Q: What does PBEsol on r²SCAN+rVV10 geometries give for a shorted PbZr0.5Ti0.5O3-based FeCAP (P4mm phase, (001) orientation) with Al(001) electrodes (16 cation planes thick, ending in (Zr,Ti)O2 below and PbO above, ordered alloy, fcc Al strained to fit the film, abrupt single-domain model, polarized toward the top interface) (remark: not checked against measurements; an electrode reconstructed; carriers spilled into the film in r2SCAN+rVV10, so barriers and fields reflect a pinned band edge, not the interface)?
A: The internal electric field along the film normal (positive along the polarization) is 2.7 MV/cm.